Simulation summary

[PET-OMAD-S (machine-learned potential)] tetragonal ScIrZn2 (I4/mmm, #139) (remark: without LO-TO splitting): maximum zone-center phonon frequency (no LO-TO splitting) = 284 cm⁻¹
[PET-MAD-S 1.6 (machine-learned potential)] orthorhombic Be2CdSSe2 (Cmc2_1, #36), keeping the Be2ZnSSe2 lattice (remark: without LO-TO splitting): maximum zone-center phonon frequency (no LO-TO splitting) = 605 cm⁻¹